formula; theory; result
Immm RbO(001) on F-43m InP(110); r2SCAN+rVV10 with HSE06 band edges; "hole barrier from RbO into InP 0.819 eV; electron barrier from InP into RbO 2.94 eV"
AlF₃(01-12) [R-3c]/SiO₂(001) [I-42d] heterojunction; r2SCAN+rVV10 with HSE06 band edges; "hole barrier from AlF₃ into SiO₂ -1.53 eV; electron barrier from SiO₂ into AlF₃ 1.38 eV"
CaF₂(111) [Fm-3m]/MgAl₂C₂(10-11) [P-3m1] heterojunction, fit 2; r2SCAN+rVV10 with HSE06 band edges; "hole barrier from CaF₂ into MgAl₂C₂ -6.90 eV; electron barrier from MgAl₂C₂ into CaF₂ 0.0682 eV"
KH(100) [Fm-3m]/Cu₃NbS₄(100) [P-43m] heterojunction; r2SCAN+rVV10 with HSE06 band edges; "hole barrier from KH into Cu₃NbS₄ 0.432 eV; electron barrier from Cu₃NbS₄ into KH 2.36 eV"